When Cu7Au (P-6m2) is calculated with DFT-r2SCAN (remark: doubtful), the ΔE_mix vs. P63/mmc Cu and P63/mmc Au is -3.988 meV per atom.